Calculated properties

formula  symmetry  case  method  remark  result
aqueous Sc-N scission with HF2⁻ as the etching species (ScCl2(H2O)-NHSc(OH)2(H2O) cluster for ScN)  -  pathway with the entering group first bound to the metal, at 1 M etchant with 3 more explicit waters  LC-ωPBE-D3(BJ)/SMD//B3LYP-D4  this method missed its lab check; includes the metal's uptake of water; the metal may hold too few waters; forms with a further bridge, which can be much lower, were left out  Gibbs energy of the reactant complex relative to the separated reactants (25 °C) -96.6 kJ/mol; Gibbs energy of the first transition state relative to the separated reactants (Sc-F forms, 25 °C) -57.9 kJ/mol; Gibbs energy of the first intermediate relative to the separated reactants (with the bond whole and a new group other than water on the metal, 25 °C) -131.9 kJ/mol; Gibbs energy of the second transition state relative to the separated reactants (Sc-F forms, 25 °C) -93.3 kJ/mol; Gibbs energy of the second intermediate relative to the separated reactants (with the bond whole and a new group other than water on the metal, 25 °C) -155.4 kJ/mol; Gibbs energy of the product complex relative to the separated reactants (25 °C) -221.2 kJ/mol
Zn at the Σ27 (115)[1-10] symmetric tilt grain boundary in fcc Cu  -  substituting for Cu, 1.0 solute atoms per nm²  PBEsol + Landauer transport  the same calculation in r2SCAN missed its lab check on pure metals' clean boundaries; may depend on the cell's size; may not be converged; the boundary changed form in its last relaxation  specific resistance added to the clean boundary's -0.001 fΩ m²; specific resistance 0.120 fΩ m²; mean electron reflection probability 12.0 %; Landauer conductance per area 0.9970 ×10¹⁵ S/m²
the reaction CH3OH* → CH2OH* + H* on Rh(211) precovered with 1.7 hfac per nm²  -  1.78 nm² cell, hfac: hexafluoroacetylacetonate  harmonic transition-state theory on optB88-vdW//rev-vdW-DF2  the same calculation in rev-vdW-DF2 missed its lab check on clean surfaces' barriers; the layer has a lower arrangement that the search missed; the layer rearranges into a higher form than its reference, and a lower one may exist; the search may have missed a lower arrangement of the layer; any barrier to entering the layer is left out  log10 of the reaction probability per collision from the gas (300 °C, if the layer doesn't block it) 0.0
(101) face of low-cristobalite SiO2 carrying 4.9 Cl atoms per nm²  -  one impact of a neutral 25 eV Ar atom, straight down the normal, aimed 1.52 Å off the Cl atom sitting 1.5 Å above the top and 1.48 Å off the Si atom sitting 0.5 Å below the top, slab at 0 K  r2SCAN+rVV10 on r2SCAN geometries  not checked against measurements; one trajectory, not a mean  lasting energy change (of the relaxed slab holding the Ar and whatever left it, at rest, over the untouched slab and the free projectile) 1.58 eV
stepped Ir(100) surface with a single Al adatom at a close-packed step  -  -  transition-state theory on PBEsol with r2SCAN+rVV10's prefactor  the same calculation in r2SCAN+rVV10 missed its lab check on barriers  rate per path of descending the step by a hop (25 °C) 1.5e-11 s⁻¹; rate per path of descending the step by a hop (100 °C) 9e-07 s⁻¹; rate per path of descending the step by a hop (250 °C) 0.25 s⁻¹; rate per path of descending the step by a hop (400 °C) 260 s⁻¹
solid Pd(C11H21N2)(allyl) (C11H21N2 has SMILES CC(=CC(C)=NC(C)C)[N-]C(C)C)  -  molecular crystal, space group P21/c, 4 formula units per primitive cell  r2SCAN+rVV10//rev-vdW-DF2  the same calculation in rev-vdW-DF2 missed its lab check on differences between like compounds  static sublimation energy (no vibrations) 125.7 kJ/mol; sublimation enthalpy at 298 K (estimated as the static energy minus 2RT) 120.8 kJ/mol
rutile SnO2  P4_2/mnm, No. 136  nitrogen-zinc pair (N_O–Zn_Sn), charge 0, spin 1/2, about C1 symmetry, nucleus: O with 1 N at 1.34 Å, 1 Zn at 2.15 Å and 1 Sn at 2.27 Å, part of the defect, 1.34 Å from the atom with the most spin  PBEsol on HSE06 geometries  the sign means little, as η is near 1  quadrupole coupling eQVzz/h of ¹⁷O -10.9 MHz
hydroxylated alpha-Al2O3 (0001) carrying 15.3 × 10¹⁴ bridging OH/cm²  -  band of the bend of OH bonded to two Al (mixed with the bend of CH bonded to two C and Ru; the highest in wavenumber of 3 such; one mode per cell) at the reacting site after the step Ru(chd)(CO)3 → Ru(chd)(CO)2* + CO (chd = 1,3-cyclohexadiene), cell area 1.4 nm²  PBEsol  such values missed their lab check in r2SCAN+rVV10; the product may have lower forms  harmonic wavenumber 915 cm-1
reaction SiH3Cl* → SiH2Cl* + H* on Si-terminated CoSi2(111) precovered with 2.7 Me-amd per nm²  -  1.49 nm² cell, Me-amd: N,N'-dimethylacetamidinate  optB88-vdW//rev-vdW-DF2  the same calculation in rev-vdW-DF2 missed its lab check on clean surfaces' barriers; the layer has a lower arrangement that the search missed; DFT didn't follow the whole path  activation barrier from the adsorbed reactant 0.29 eV
initially unpassivated silicon (111), 2×2 adatom model with rest atoms, after adsorbing 10.4 chlorine atoms per nm²  -  1.53 nm² surface cell  r2SCAN+rVV10  a rebuilt layer, which a real surface needn't reach  mean Bader charge (added Cl bonded to 1 Si) -0.75 e; mean Cl-Si bond length (added Cl bonded to 1 Si) 2.056 Å
amorphous oxide with a metal composition of In:Ga:Zn = 2:3:1  -  Ga atom (bonded to 4 O; to 5 O without the defect; 2.30 Å from the defect) at an O vacancy (charge 0; the missing O was bonded to 1 In, 2 Ga and 1 Zn; nearest metals In at 1.6 Å, Ga at 1.7 Å, Ga at 2.3 Å, Zn at 2.8 Å and Ga at 3.4 Å)  r2SCAN  such values missed their lab check; a learned potential made the glass  quadrupole coupling C_Q of ⁷¹Ga -16.9 MHz; field-gradient asymmetry η 0.71
TaO(OH)2-OTaO(OH)2 + H2C2O4 Ta-O bond-cleavage step in water, on a cluster model of Ta2O5  -  pathway with the entering group first bound to the metal, at 1 M etchant with 3 more explicit waters  PBE0-D3(BJ)/SMD//B3LYP-D4  this method missed its lab check; includes the metal's uptake of water; the metal may hold too few waters; forms with a further bridge, which can be much lower, were left out  Gibbs energy of the third intermediate relative to the separated reactants (with the bond whole and a new group other than water on the metal, 25 °C) -101.1 kJ/mol; Gibbs energy of the fourth transition state relative to the separated reactants (Ta-O breaks, 25 °C) -71.5 kJ/mol; Gibbs energy of the product complex relative to the separated reactants (25 °C) -93.4 kJ/mol
wet-chemical oxidation of silicon by an aqueous HF/H2O2 mixture as modeled at the Si-Si bond of the SiH(OH)2-SiH3 cluster  -  3 extra waters included explicitly, relative to the preassociated etchant at 1 M, multistep oxidation path  r2SCAN-D4/SMD//B3LYP-D4  this method missed its lab check  Gibbs energy of the reactant complex relative to the separated reactants (25 °C) 9.4 kJ/mol; Gibbs energy of the intermediate relative to the separated reactants (adduct, 25 °C) 47.3 kJ/mol; Gibbs energy of the second transition state relative to the separated reactants (Si-O forms, Si-Si breaks, O-O breaks and 2 H transfers, 25 °C) 43.5 kJ/mol; Gibbs energy of the product complex relative to the separated reactants (25 °C) -538.0 kJ/mol
a free-standing (100) film of 6 cation layers cut from polar orthorhombic (Pca21) Hf0.5Zr0.5O2  -  polar axis c, Hf and Zr in alternate planes, 1×2 cell, bare, doped with 2 Lu for Hf and 1 O vacancy per 51 Å² cell, dopants in the second cation layer at the face with the lower vacuum level before doping  r2SCAN+rVV10  not checked against measurements; the doped film is only metastable  mean change on doping in the bond vectors of cation layer 1 (counted from the face with the higher vacuum level before doping) 0.01 Å; mean change on doping in the bond vectors of cation layer 2 (counted from the face with the higher vacuum level before doping) 0.01 Å; mean change on doping in the bond vectors of cation layer 3 (counted from the face with the higher vacuum level before doping) 0.03 Å; mean change on doping in the bond vectors of cation layer 4 (counted from the face with the higher vacuum level before doping) 0.12 Å; mean change on doping in the bond vectors of cation layer 5 (counted from the face with the higher vacuum level before doping) 0.37 Å; mean change on doping in the bond vectors of cation layer 6 (counted from the face with the higher vacuum level before doping) 0.65 Å
monoclinic ZrO2  -  oxygen-site nitrogen (N_O), O site in a shell of 3 Zr, mean radius 2.09 Å, charge states +3 and +2 with net moments of 0 μB and 1 μB respectively, the +2 state being metastable  HISS + one-dimensional multiphonon theory with HSE06 coupling  one charge is never the lowest (negative U); the spin is unsure; a lower electronic state was found; the carrier changes its orbital on the way; one vibration describes it poorly; from an extrapolated curve; near or past the s-wave limit, so it only shows fast capture; such values missed their lab check badly, and real capture can be far faster  direct multiphonon capture cross-section at 300 K (electron capture at charge +3) 1.4e-13 cm²
WSe2 (2H polytype, P63/mmc) containing 6.7×10²⁰ Tc atoms per cm³ on 4.17% of its W lattice sites  -  bulk layered crystal, periodic array of neutral dopants, at the undoped r2SCAN+rVV10 lattice, site symmetry mm2  r2SCAN+rVV10  not checked against measurements; another form is close in energy, and other methods may prefer it  mean nearest-neighbor distance of Tc 2.513 Å; shortest nearest-neighbor distance of Tc 2.474 Å; longest nearest-neighbor distance of Tc 2.532 Å; displacement of Tc from the lattice site 0.15 Å; magnetic moment per dopant 0.99 μB; mean nearest-neighbor distance of the replaced atom in the undoped host 2.533 Å